Pca2_1 ZrO2 (101) slab in vacuum (6 cation layers), P along c, 1 F⁻ adsorbed on the P+ surface and 1 F substituting for O on the P− surface per 37 Å² / r2SCAN+rVV10 (remark: not checked against measurements) / ⟨d_bond⟩ in cation layer 1 from the P+ face: 2.075 Å / ⟨d_bond⟩ in cation layer 2 from the P+ face: 2.166 Å / ⟨d_bond⟩ in cation layer 3 from the P+ face: 2.158 Å / ⟨d_bond⟩ in cation layer 4 from the P+ face: 2.149 Å / ⟨d_bond⟩ in cation layer 5 from the P+ face: 2.145 Å / ⟨d_bond⟩ in cation layer 6 from the P+ face: 2.058 Å
a free-standing (001) film of 6 cation layers cut from anatase (I41/amd) TiO2, 2×2 cell, with 3 H2O taken up on each face per 57 Å² cell / r2SCAN+rVV10 (remark: not checked against measurements) / mean nearest-neighbor cation–anion distance in cation layer 1 from the surface (two-face average): 1.926 Å / mean nearest-neighbor cation–anion distance in cation layer 2 from the surface (two-face average): 1.944 Å / mean nearest-neighbor cation–anion distance in cation layer 3 from the surface (two-face average): 1.945 Å
freestanding HfO2 thin film with (111) orientation and 5 cation layers derived from the R3 bulk structure, indexed to lattice parameters 5.1, 5.1 and 5.1 Å, clean slab, sides designated by its bulk-truncated polarization / r2SCAN+rVV10 (remark: not checked against measurements; the film left that phase as it relaxed, and what it became depends on the search) / ⟨d_bond⟩ in cation layer 1 from the P+ face: 2.107 Å / ⟨d_bond⟩ in cation layer 2 from the P+ face: 2.116 Å / ⟨d_bond⟩ in cation layer 3 from the P+ face: 2.116 Å / ⟨d_bond⟩ in cation layer 4 from the P+ face: 2.117 Å / ⟨d_bond⟩ in cation layer 5 from the P+ face: 2.101 Å
vacuum-separated Hf0.5Zr0.5O2 (001) slab containing 8 cation planes and constructed from the antipolar orthorhombic structure (space group Pbca), pristine surface, alternating planes of hafnium and zirconium, indexed using lattice parameters 10.0, 5.2 and 5.1 Å / r2SCAN+rVV10 (remark: not checked against measurements) / mean nearest-neighbor cation–anion distance in cation layer 1 from the surface (two-face average): 2.058 Å / mean nearest-neighbor cation–anion distance in cation layer 2 from the surface (two-face average): 2.140 Å / mean nearest-neighbor cation–anion distance in cation layer 3 from the surface (two-face average): 2.142 Å / mean nearest-neighbor cation–anion distance in cation layer 4 from the surface (two-face average): 2.142 Å